{"formula": "triclinic RbMgAsBr3Cl3", "sg": "#1", "xc": "sX-LDA", "volume [A^3/atom]": 29.7}